Computed values

Crystal  Symmetry  System  Theory  Result
TiSi2O6  C2  +5.4% shear, axes [001] and [010]  GW (G₀W₀@PBEsol)  calculated minimum direct band gap 7.320 eV
Y4AsC2Se  P2/m  -  r²SCAN  mass density 5.484 g/cm3; average nearest-neighbour interatomic distance 2.642 Å; lattice parameter a 6.549 Å; unit-cell edge length b 3.740 Å; unit cell dimension c 6.943 Å; angle β between the conventional lattice vectors a and c 108.2 degrees
NiZnCl6  R-3  on the lattice of NiCuCl6  PBEsol+DMFT  largest long-lived d-shell local moment in the paramagnetic state 0.016 μB; max. instantaneous d moment 1.177 μB
Co2PtNi8  C2/m  -  GGA-PBEsol  density of states N(E) averaged over approximately E_F ± 0.4 eV 1.313 states/eV per atom; spin polarization near the Fermi level -59.53 %; maximum local spin moment 1.733 μB
Cs2HI  P4/mbm  -  PET-OMAD-S+D3(BJ) (machine-learned potential)  volume per atom 37.3 Å3/atom
Sc2AsTe  R-3m  under uniaxial strain of +3% in the [11-20] direction  HSE  calculated VBM–CBM gap 0.00 eV
CoCrSb  Pnma  -  GGA-PBEsol  ΔE_f 0.19 eV per atom
SrPbGe2O6  Fm-3m  -  rVV10  ΔE_f -1.93 eV per atom
C12H10Cl2HgN2O4  P-1  ε_biax = -4.5% in the (001) plane  r²SCAN+D3(BJ)  electron effective mass 4.04 m₀
ZrAg2Ga  Fm-3m  -  SOGGA  ΔE_f -0.17 eV per atom
Mg3TeSe2  Immm  -  HSE  calculated VBM–CBM gap 1.53 eV
Fe6PtPd  Fm-3m  -  GGA-PBEsol  lattice parameter a 7.343 Å; mass density 10.68 g/cm3; average nearest-neighbour interatomic distance 2.596 Å